Calculations on TaNbN2 (Cm, #8) with DFT-LDA (remark: doubtful: it includes the strain energy of another functional's geometry) yield a configurational energy relative to the ordered Imm2 structure containing 58% unlike pairs of -0.839 meV/atom.